Simulation summary

HSE06 gives a Ga dangling bond with three N back-bonds plus an added H atom near the interface between SiO2 and the polar faces of Al0.25Ga0.75N (0.6 Å into Al0.25Ga0.75N from its metal-face (0001) plane, which forms interface 1 with SiO2) (remark: one site in one model; a lower structure may be missing; a form with H as a separate proton is probably lower; not checked against measurements) an E_b (>0 bound) vs. interstitial H at 4.8 Å in Al0.25Ga0.75N, E_F = E_VBM(Al0.25Ga0.75N) of -3.10 eV.